Computed values

Compound & Space group & Theory & Lowest zone-centre optic mode frequency (negative when imaginary) [1/cm] & one-third of the trace of the high-frequency dielectric tensor & Isotropically averaged refractive index n(λ → ∞) \\
\hline
NaC2S2 & C2/m & r2SCAN meta-GGA & 77.59 & 4.497 & 2.121 \\